DFT results

When inverse trirutile Cr2O6W is calculated with r2SCANh, the calculated band gap is 2.41 eV.

When La2GeSi2 (Cmcm) is calculated with r2SCAN, the calculated band gap is 0.00 eV.

When La3O7W (Pnma) is calculated with HSE06, the calculated minimum direct band gap is 1.66 eV, the calculated energy gap including spin-orbit interaction is 1.41 eV, the crystallographic density D_x is 7.20 g/cm³ and the decomposition energy (negative if stable) is 37 meV atom⁻¹.

We ran r2SCAN+U on NbO6V2 (P1) and found that its wavenumber of the lowest optical phonon at the Γ point is 176 1/cm.

When CoCuFe2 (112) (I4/mmm) is calculated with r2SCAN, the specific surface energy is 2.26 J/m².

We ran G₀W₀@r2SCAN on Ag2Te3 (Fdd2) and found that its G0W0 electron lifetime at 2 eV is 6.3 fs, its inelastic mean free path of electrons at 2 eV from one-shot GW is 4.0 nm, its inelastic mean free path of electrons at 5 eV from one-shot GW is 1.64 nm, its G0W0 hole lifetime at 2 eV is 4.0 fs and its G0W0 hole inelastic mean free path at 2 eV is 1.9 nm.

When Ca2InO6Sb (P2_1/c) is calculated with r2SCAN, the r2SCAN electronic dielectric constant is 3.90.

We ran AMSET without the carriers' screening of phonons (r2SCAN's bands fitted to HSE06's, with spin-orbit coupling) on NaSb (P2_1/c) and found that its p-type carrier mobility at 600 K computed with AMSET is 9 cm2/V·s, its AMSET-calculated p-type power factor maximized over carrier concentration at 600 K is 9.7 μW/(cm K²), its AMSET thermopower at 600 K for 10¹⁹ cm⁻³ hole doping is 457 uV/K, its figure of merit zT at 600 K and optimal hole doping, using an assumed value of κ_l is 0.48, its AMSET-calculated p-type mobility at 600 K along the axis with the second-highest mobility is 10 cm2/V·s and its polar optical phonon scattering rate of holes in the pure crystal at 600 K is 156.5 per ps.

When the (10-10) surface of NiRu3 (P63/mmc) (no spin) is calculated with r2SCAN, the workfunction is 4.93 eV.

We ran r2SCAN+rVV10 on CdO6Sb2 (0001) (P-31m) and found that its ionisation energy is 7.38 eV.

We ran HSE06, on the structure from r2SCAN on CuV2O6 (copper metavanadate) (P-1) and found that its high-frequency dielectric constant is 4.48.

When Pd2Te (001) (Pnma) is calculated with r2SCAN, the workfunction is 4.70 eV.

We ran r2SCAN+U on Ba2CuScO4 (P4/mmm) and found that its bulk modulus B is 97 GPa.

We ran r2SCAN on Co3Fe2 (I4/mmm) and found that its average interband ε_2 from 800 to 2500 nm is 19.9, its average 700–1350 nm optical absorption per particle volume for a small spherical nanoparticle in water is 5.958 μm² per μm³ and its average 400–700 nm optical absorption per particle volume for a small spherical nanoparticle in water is 13.6 μm² per μm³.

When Ruddlesden-Popper F7K3Zn2 is calculated with r2SCAN, the bulk modulus B is 63 GPa.

When Heusler ScPd2In (Fm-3m) is calculated with r2SCAN, the ratio of the two largest principal plasma energies (smaller/larger) is 1, the fraction of incident solar radiation absorbed by a flat surface is 39 %, the visible light transmittance of a film 10 nm thick is 53 %, the plasmonic quality factor −ε_1/ε_2 at 800 nm is 1.666, the reflectance at 800 nm is 79 % and the variation of reflectance R with polarisation at 800 nm is 0 points.